{"formula": "Si: silicon with 2 Si and 1 Sn added, structure 1603b8", "xc": "PBEsol", "E − E_initial [eV]": -1.48}
{"formula": "CdCrO4", "sg": "Cmcm", "case": "(112) surface, no spin", "xc": "r²SCAN+rVV10", "γ_surf [J/m^2]": 0.59}
{"formula": "KH4F5", "sg": "No. 63", "xc": "r²SCAN+rVV10", "atomic volume [Å³/atom]": 12.3}
{"formula": "rhombohedral SmAlO3", "xc": "r2SCAN meta-GGA", "remark": "4f moments left out", "net magnetic moment μ [Bohr magnetons per atom]": 0.00}